DFT results

RhPtIr2 (No. 123)
functional: DFT-PBE
calculated band-gap energy: 0.00 eV